Calculated properties

W(110)/wolframite-structured InTaO4(−111) by r2SCAN+rVV10 -> metal–substrate distance 1.68 Å